Calculated properties

Formula & Space group & Method & Magnetic moment per atom [μ_B/atom] \\
\hline
VW8AlSi2 & P42/mmc, #131 & r2SCAN & 0.00 \\
CsAlSiO4 & F-43m, #216 & HSE06 & 0.00 \\
Mg3P2 & P-4m2, #115 & HSE06 & 0.00 \\
RbKO2 & P-62m & HSE06 & 0.00 \\